DFT results

a learned potential, on a structure that the potential relaxed and DFT didn't predicts that Re₆IrB₃ (P6₃mc) has a volume by a learned potential, on a structure that it relaxed and DFT didn't of 11.82 Å³ per atom, a formation energy by a learned potential, on a structure that it relaxed and DFT didn't of -0.168 eV per atom and an energy above rivals by a learned potential, on a structure that it relaxed and DFT didn't of 114 meV per atom.
a learned potential, on a structure that the potential relaxed and DFT didn't predicts that Hg₂In₃ (I4̄3d) has a volume by a learned potential, on a structure that it relaxed and DFT didn't of 26.47 Å³ per atom, a formation energy by a learned potential, on a structure that it relaxed and DFT didn't of 0.051 eV per atom and an energy above rivals by a learned potential, on a structure that it relaxed and DFT didn't of 86 meV per atom.
a learned potential, on a structure that the potential relaxed and DFT didn't gives Na₃PtIn (P4/nmm) a volume by a learned potential, on a structure that it relaxed and DFT didn't of 29.35 Å³ per atom, a formation energy by a learned potential, on a structure that it relaxed and DFT didn't of -0.147 eV per atom and an energy above rivals by a learned potential, on a structure that it relaxed and DFT didn't of 95 meV per atom.
a learned potential, on a structure that the potential relaxed and DFT didn't gives La₂CuSiS (P6₃/mmc) a volume by a learned potential, on a structure that it relaxed and DFT didn't of 22.62 Å³ per atom, a formation energy by a learned potential, on a structure that it relaxed and DFT didn't of -1.393 eV per atom and an energy above rivals by a learned potential, on a structure that it relaxed and DFT didn't of -44 meV per atom.
a learned potential, on a structure that the potential relaxed and DFT didn't gives Ba₂Sr₄Ge₃N₄ (Ccce) a volume by a learned potential, on a structure that it relaxed and DFT didn't of 25.12 Å³ per atom, a formation energy by a learned potential, on a structure that it relaxed and DFT didn't of -0.663 eV per atom and an energy above rivals by a learned potential, on a structure that it relaxed and DFT didn't of 65 meV per atom.
a learned potential, on a structure that the potential relaxed and DFT didn't predicts that Hg₂Zn (Immm) has a volume by a learned potential, on a structure that it relaxed and DFT didn't of 20.33 Å³ per atom, a formation energy by a learned potential, on a structure that it relaxed and DFT didn't of 0.026 eV per atom and an energy above rivals by a learned potential, on a structure that it relaxed and DFT didn't of 26 meV per atom.
a learned potential, on a structure that the potential relaxed and DFT didn't predicts that CuBP₄ (P4₁) has a volume by a learned potential, on a structure that it relaxed and DFT didn't of 15.36 Å³ per atom, a formation energy by a learned potential, on a structure that it relaxed and DFT didn't of -0.122 eV per atom and an energy above rivals by a learned potential, on a structure that it relaxed and DFT didn't of 135 meV per atom.
a learned potential, on a structure that the potential relaxed and DFT didn't predicts that Ba₃AlCSb₂H (Pbca) has a volume by a learned potential, on a structure that it relaxed and DFT didn't of 28.23 Å³ per atom, a formation energy by a learned potential, on a structure that it relaxed and DFT didn't of -0.692 eV per atom and an energy above rivals by a learned potential, on a structure that it relaxed and DFT didn't of 204 meV per atom.
a learned potential, on a structure that the potential relaxed and DFT didn't predicts that ScWC₂ (R3̄m) has a volume by a learned potential, on a structure that it relaxed and DFT didn't of 10.94 Å³ per atom, a formation energy by a learned potential, on a structure that it relaxed and DFT didn't of -0.479 eV per atom and an energy above rivals by a learned potential, on a structure that it relaxed and DFT didn't of 13 meV per atom.
a learned potential, on a structure that the potential relaxed and DFT didn't gives Ta2Re2N (R-3m) a volume by a learned potential, on a structure that it relaxed and DFT didn't of 13.94 Å³ per atom, a formation energy by a learned potential, on a structure that it relaxed and DFT didn't of -0.381 eV per atom and an energy above rivals by a learned potential, on a structure that it relaxed and DFT didn't of 317 meV per atom.
a learned potential, on a structure that the potential relaxed and DFT didn't gives CaOs₄B₄ (I4₁/acd) a volume by a learned potential, on a structure that it relaxed and DFT didn't of 11.68 Å³ per atom, a formation energy by a learned potential, on a structure that it relaxed and DFT didn't of -0.136 eV per atom and an energy above rivals by a learned potential, on a structure that it relaxed and DFT didn't of 101 meV per atom.
a learned potential, on a structure that the potential relaxed and DFT didn't predicts that Sc₃Pt₃SiSbTe (P3m1) has a volume by a learned potential, on a structure that it relaxed and DFT didn't of 20.22 Å³ per atom, a formation energy by a learned potential, on a structure that it relaxed and DFT didn't of -1.103 eV per atom and an energy above rivals by a learned potential, on a structure that it relaxed and DFT didn't of 156 meV per atom.
a learned potential, on a structure that the potential relaxed and DFT didn't predicts that CsHf3Te3 (P63/m) has a volume by a learned potential, on a structure that it relaxed and DFT didn't of 32.15 Å³ per atom, a formation energy by a learned potential, on a structure that it relaxed and DFT didn't of -0.706 eV per atom and an energy above rivals by a learned potential, on a structure that it relaxed and DFT didn't of 219 meV per atom.
a learned potential, on a structure that the potential relaxed and DFT didn't predicts that CuBTe₂ (I4̄2d) has a volume by a learned potential, on a structure that it relaxed and DFT didn't of 21.27 Å³ per atom, a formation energy by a learned potential, on a structure that it relaxed and DFT didn't of 0.044 eV per atom and an energy above rivals by a learned potential, on a structure that it relaxed and DFT didn't of 95 meV per atom.
a learned potential, on a structure that the potential relaxed and DFT didn't predicts that Hf₆Te₂S (P3̄1m) has a volume by a learned potential, on a structure that it relaxed and DFT didn't of 22.18 Å³ per atom, a formation energy by a learned potential, on a structure that it relaxed and DFT didn't of -0.634 eV per atom and an energy above rivals by a learned potential, on a structure that it relaxed and DFT didn't of 181 meV per atom.
a learned potential, on a structure that the potential relaxed and DFT didn't predicts that FeBe₃B₂ (Imm2) has a volume by a learned potential, on a structure that it relaxed and DFT didn't of 6.90 Å³ per atom, a formation energy by a learned potential, on a structure that it relaxed and DFT didn't of -0.165 eV per atom and an energy above rivals by a learned potential, on a structure that it relaxed and DFT didn't of -2 meV per atom.
a learned potential, on a structure that the potential relaxed and DFT didn't predicts that Ba2Sr2Mg2B3C9O15N9 (R3) has a volume by a learned potential, on a structure that it relaxed and DFT didn't of 10.77 Å³ per atom, a formation energy by a learned potential, on a structure that it relaxed and DFT didn't of -1.737 eV per atom and an energy above rivals by a learned potential, on a structure that it relaxed and DFT didn't of 69 meV per atom.
a learned potential, on a structure that the potential relaxed and DFT didn't gives MgSb₂ (I4₁22) a volume by a learned potential, on a structure that it relaxed and DFT didn't of 30.12 Å³ per atom, a formation energy by a learned potential, on a structure that it relaxed and DFT didn't of -0.237 eV per atom and an energy above rivals by a learned potential, on a structure that it relaxed and DFT didn't of 38 meV per atom.
a learned potential, on a structure that the potential relaxed and DFT didn't gives BaBi₂O (P3̄m1) a volume by a learned potential, on a structure that it relaxed and DFT didn't of 30.76 Å³ per atom, a formation energy by a learned potential, on a structure that it relaxed and DFT didn't of -1.311 eV per atom and an energy above rivals by a learned potential, on a structure that it relaxed and DFT didn't of 126 meV per atom.
a learned potential, on a structure that the potential relaxed and DFT didn't gives Sc3Ge2O4 (P4/mmm) a volume by a learned potential, on a structure that it relaxed and DFT didn't of 14.51 Å³ per atom, a formation energy by a learned potential, on a structure that it relaxed and DFT didn't of -2.684 eV per atom and an energy above rivals by a learned potential, on a structure that it relaxed and DFT didn't of 320 meV per atom.
a learned potential, on a structure that the potential relaxed and DFT didn't predicts that Pd₅Ga₂O₈ (P2/m) has a volume by a learned potential, on a structure that it relaxed and DFT didn't of 11.52 Å³ per atom, a formation energy by a learned potential, on a structure that it relaxed and DFT didn't of -1.121 eV per atom and an energy above rivals by a learned potential, on a structure that it relaxed and DFT didn't of 31 meV per atom.
a learned potential, on a structure that the potential relaxed and DFT didn't gives BaLa₂NbN₄F (I4/mcm) a volume by a learned potential, on a structure that it relaxed and DFT didn't of 16.41 Å³ per atom, a formation energy by a learned potential, on a structure that it relaxed and DFT didn't of -1.791 eV per atom and an energy above rivals by a learned potential, on a structure that it relaxed and DFT didn't of 39 meV per atom.
a learned potential, on a structure that the potential relaxed and DFT didn't predicts that Ca₃AuH₃ (Cmcm) has a volume by a learned potential, on a structure that it relaxed and DFT didn't of 18.11 Å³ per atom, a formation energy by a learned potential, on a structure that it relaxed and DFT didn't of -0.397 eV per atom and an energy above rivals by a learned potential, on a structure that it relaxed and DFT didn't of 238 meV per atom.
a learned potential, on a structure that the potential relaxed and DFT didn't gives NaBi₃S₅ (C2/m) a volume by a learned potential, on a structure that it relaxed and DFT didn't of 25.88 Å³ per atom, a formation energy by a learned potential, on a structure that it relaxed and DFT didn't of -0.453 eV per atom and an energy above rivals by a learned potential, on a structure that it relaxed and DFT didn't of 63 meV per atom.